First-principles data

compound & case & functional & remark & transition level above valence band of monoclinic HfO2 (+3/+1) [eV] \\
\hline
O vacancy plus H close to the interface between monoclinic-phase HfO2(001) and amorphous SiO2 & 0.7 Å into the monoclinic HfO2 from interface 1 & HSE06 hybrid DFT & one site in one model; the passivant doesn't stay bonded at the defect; includes a wider rearrangement of the stack; its depth differs with its charge; this method missed its lab check & 3.25 \\